First-principles data

At the PBE level, Ga2S3 (R-3c) (+3.6% biaxial strain in the (0001) plane, other dimensions held) shows a frequency of the lowest Γ-point optical mode (negative values denote imaginary frequencies) of 56.02 1/cm.